Simulation summary

1. gallium(III) arsenide (GaAs), Fe at an interstitial site (Feᵢ), charge +1, spin 3/2, about C3v symmetry, nucleus: Fe with 4 Ga at 2.56 to 2.62 Å and 6 As at 2.78 to 2.89 Å, part of the defect and with the most spin: PBEsol on HSE06 geometries net spin on the atom (in its Voronoi cell) 2.672 electrons